Calculated properties

| Formula | Functional | Magnetic moment [μB/atom] |
|---|---|---|
| half-Heusler ScNiBi | PBE | 0.0 |